K3MoO(SH)S3 (Pmn21) by r2SCAN+rVV10 shifted to the HSE06 gap => refractive index at long wavelengths 2.07, electronic permittivity 4.28, refractive index at 589 nm 2.22, birefringence at long wavelengths 0.153, birefringence at 589 nm 0.236, Abbe number 7.5
Na3Dy2(BO3)3 (Amm2) by r2SCAN shifted to the HSE06 gap => refractive index at long wavelengths 1.71, electronic permittivity 2.92, refractive index at 589 nm 1.73, birefringence at long wavelengths 0.019, birefringence at 589 nm 0.020, Abbe number 58
Na2B2S5 (Pnma) by r2SCAN shifted to the HSE06 gap => refractive index at long wavelengths 2.00, electronic permittivity 4.00, refractive index at 589 nm 2.07, birefringence at long wavelengths 0.427, birefringence at 589 nm 0.483, Abbe number 18
NaLi2AsO4 (Pmn21) by r2SCAN shifted to the HSE06 gap => refractive index at long wavelengths 1.61, electronic permittivity 2.60, refractive index at 589 nm 1.63, birefringence at long wavelengths 0.010, birefringence at 589 nm 0.011, Abbe number 58
TiC2N6H12F6 (C2/m) by r2SCAN+rVV10 shifted to the HSE06 gap => refractive index at long wavelengths 1.54, electronic permittivity 2.38, refractive index at 589 nm 1.56, birefringence at long wavelengths 0.136, birefringence at 589 nm 0.143, Abbe number 47
RbBe2F5 (C2) by r2SCAN shifted to the HSE06 gap => refractive index at long wavelengths 1.35, electronic permittivity 1.83, refractive index at 589 nm 1.36, birefringence at long wavelengths 0.002, birefringence at 589 nm 0.002, Abbe number 130 [observed: RbBe2F5 (phase not stated): refractive index = 1.332 (mean index)]
Hf2ON2 (P1) by r2SCAN shifted to the HSE06 gap => refractive index at long wavelengths 2.47, electronic permittivity 6.12, refractive index at 589 nm 2.57, birefringence at long wavelengths 0.037, birefringence at 589 nm 0.043, Abbe number 20
K3NpPu3Te8 (R-3m) by r2SCAN+rVV10 shifted to the HSE06 gap => refractive index at long wavelengths 2.53, electronic permittivity 6.38, refractive index at 589 nm 3.06, birefringence at long wavelengths 0.346, birefringence at 589 nm 0.821, onset of direct absorption at 1 per μm 1.74 eV
CsSmP4O12 (P21/c) by r2SCAN shifted to the HSE06 gap => refractive index at long wavelengths 1.63, electronic permittivity 2.64, refractive index at 589 nm 1.64, birefringence at long wavelengths 0.008, birefringence at 589 nm 0.009, Abbe number 78
Li2TiCl6 (R-3) by r2SCAN+rVV10 shifted to the HSE06 gap => refractive index at long wavelengths 1.98, electronic permittivity 3.92, refractive index at 589 nm 2.08, birefringence at long wavelengths 0.021, birefringence at 589 nm 0.020, Abbe number 12
Rb4LiAg3F12 (Im-3m) by r2SCAN shifted to the HSE06 gap => refractive index at long wavelengths 2.73, electronic permittivity 7.48, onset of direct absorption at 1 per μm 1.25 eV, calculated onset above band gap 0.16 eV, onset of direct absorption at 10 per μm 1.35 eV, direct absorption at 589 nm 61 per μm
Rb2PaSb2S6 (C2/m) by r2SCAN+rVV10 shifted to the HSE06 gap => refractive index at long wavelengths 2.45, electronic permittivity 6.03, refractive index at 589 nm 2.68, birefringence at long wavelengths 0.314, birefringence at 589 nm 0.489, onset of direct absorption at 1 per μm 2.16 eV
Fe4O4(AsO4)3 (P-43m) by r2SCAN+U shifted to the HSE06 gap => refractive index at long wavelengths 2.23, electronic permittivity 4.97, refractive index at 589 nm 2.40, onset of direct absorption at 1 per μm 1.58 eV, calculated onset above band gap 0.01 eV, onset of direct absorption at 10 per μm 1.59 eV
LaCdSbO (P4/nmm) by r2SCAN shifted to the HSE06 gap => refractive index at long wavelengths 3.21, electronic permittivity 10.3, refractive index at 589 nm 3.91, birefringence at long wavelengths 0.014, birefringence at 589 nm 0.201, onset of direct absorption at 1 per μm 2.18 eV
Na6Mn3Br14 (P3) by r2SCAN+U+rVV10 shifted to the HSE06 gap => refractive index at long wavelengths 1.93, electronic permittivity 3.73, refractive index at 589 nm 1.87, birefringence at long wavelengths 0.007, birefringence at 589 nm 0.117, onset of direct absorption at 1 per μm 1.33 eV
C6H4BrNO2Pb (C2/c) by r2SCAN+rVV10 shifted to the HSE06 gap => refractive index at long wavelengths 1.92, electronic permittivity 3.68, refractive index at 589 nm 1.98, birefringence at long wavelengths 0.198, birefringence at 589 nm 0.212, Abbe number 21
K3Mg2CdF9 (P-3m1) by r2SCAN shifted to the HSE06 gap => refractive index at long wavelengths 1.43, electronic permittivity 2.05, refractive index at 589 nm 1.44, birefringence at long wavelengths 0.002, birefringence at 589 nm 0.002, Abbe number 110
Rb2NpO2F4 (C2/m) by r2SCAN shifted to the HSE06 gap => refractive index at long wavelengths 1.58, electronic permittivity 2.50, refractive index at 589 nm 1.59, birefringence at long wavelengths 0.165, birefringence at 589 nm 0.170, Abbe number 64
C2H7MnO8P (P21/c) by r2SCAN+U+rVV10 shifted to the HSE06 gap => refractive index at long wavelengths 1.63, electronic permittivity 2.66, refractive index at 589 nm 1.65, birefringence at long wavelengths 0.131, birefringence at 589 nm 0.136, Abbe number 62
NaPaF5 (C2/c) by r2SCAN shifted to the HSE06 gap => refractive index at long wavelengths 1.43, electronic permittivity 2.04, refractive index at 589 nm 1.44, birefringence at long wavelengths 0.020, birefringence at 589 nm 0.021, Abbe number 68
Li4FeN2 (P-1) by r2SCAN shifted to the HSE06 gap => refractive index at long wavelengths 2.41, electronic permittivity 5.82, refractive index at 589 nm 3.00, birefringence at long wavelengths 0.587, birefringence at 589 nm 1.274, onset of direct absorption at 1 per μm 1.88 eV
MgCdPu2O8 (Cmmm) by r2SCAN shifted to the HSE06 gap => refractive index at long wavelengths 2.45, electronic permittivity 6.01, refractive index at 589 nm 2.99, birefringence at long wavelengths 0.956, birefringence at 589 nm 2.032, onset of direct absorption at 1 per μm 2.44 eV
NaN2HO6 (C2/c) by r2SCAN shifted to the HSE06 gap => refractive index at long wavelengths 1.59, electronic permittivity 2.52, refractive index at 589 nm 1.61, birefringence at long wavelengths 0.316, birefringence at 589 nm 0.336, Abbe number 39
Rb2InPuO6 (Fm-3m) by r2SCAN shifted to the HSE06 gap => refractive index at long wavelengths 2.28, electronic permittivity 5.19, refractive index at 589 nm 2.49, onset of direct absorption at 1 per μm 2.76 eV, calculated onset above band gap 0.15 eV, onset of direct absorption at 10 per μm 2.84 eV